{"formula": "La6TeBr8", "sg": "R-3, no. 148", "xc": "r2SCAN+rVV10", "absorption of a small sphere in water (400 to 700 nm) [μm²/μm³]": 40, "absorption of a small sphere in water (700 to 1350 nm) [μm²/μm³]": 15}